Simulation summary

| Compound | System | Theory | Remark | Result |
|---|---|---|---|---|
| clean (-111) surface of monoclinic HfO2 | ordered monolayer of the thiol C11H22S (R-SH → RS* + H*, R = undec-10-enyl, H* on a surface anion), molecules packed at 2.29 per nm², 1 to a cell | BEEF-vdW on rev-vdW-DF2 geometries | this kind of calculation missed its lab check; such changes were mostly too negative | surface-dipole contribution to the work function change on coating (vacuum-level step, no band bending) -0.67 eV |
| adsorbate-free Mo(110) surface | ordered monolayer of the alkyne C6H10 (R-C≡CH → RCC* + ½ H2, R = butyl), molecules packed at 3.58 per nm², 1 to a cell | r2SCAN+rVV10 on rev-vdW-DF2 geometries | this kind of calculation missed its lab check; such changes were mostly too negative | work function change upon coating -0.92 eV |
| adsorbate-free Cu(100) surface | ordered monolayer of the phosphonic acid C4H11O3P (R-PO(OH)2 → RPO3H* + ½ H2, R = butyl), molecules packed at 3.94 per nm², 1 to a cell | BEEF-vdW on rev-vdW-DF2 geometries | this kind of calculation missed its lab check; such changes were mostly too negative | work function change upon coating -1.14 eV |
| adsorbate-free TiN(100) | ordered monolayer of the phosphonic acid C4H11O3P (R-PO(OH)2 → RPO3H* + ½ H2, R = butyl), molecules packed at 3.74 per nm², 1 to a cell | r2SCAN+rVV10 on rev-vdW-DF2 geometries | this kind of calculation missed its lab check; such changes were mostly too negative | work function change upon coating 0.56 eV |
| adsorbate-free W(110) surface | ordered monolayer of the thiol C10H5F17S (R-SH → RS* + ½ H2, R = 1H,1H,2H,2H-perfluorodecyl), molecules packed at 2.83 per nm², 1 to a cell | rev-vdW-DF2 | this kind of calculation missed its lab check; such changes were mostly too negative | work function change upon coating -0.12 eV |
| H-capped Si(111) (every first-layer Si bearing a single H) | ordered monolayer of the alkene C14H12 (Si-H* + R-CH=CH2 → Si-CH2CH2R*, R = biphenyl-4-yl), molecules packed at 5.21 per nm², 2 to a cell | r2SCAN+rVV10 on rev-vdW-DF2 geometries | this kind of calculation missed its lab check; such changes were mostly too negative | surface-dipole contribution to the work function change on coating (vacuum-level step, no band bending) -0.67 eV |
| silanol-terminated alpha-quartz SiO2(0001) (9.7 OH nm⁻², all geminal) | ordered monolayer of the aminosilane C8H21NSi (O-H* + R-SiMe2(NMe2) → O-SiMe2R* + HNMe2, R = butyl), molecules packed at 2.44 per nm², 2 to a cell | optB88-vdW on rev-vdW-DF2 geometries | this kind of calculation missed its lab check; such changes were mostly too negative | surface-dipole contribution to the work function change on coating (vacuum-level step, no band bending) -0.97 eV |
| adsorbate-free Co(0001) surface | ordered monolayer of the alkyne C6H10 (R-C≡CH → RCC* + ½ H2, R = butyl), molecules packed at 5.44 per nm², 2 to a cell | BEEF-vdW on rev-vdW-DF2 geometries | this kind of calculation missed its lab check; such changes were mostly too negative | work function change upon coating -1.20 eV |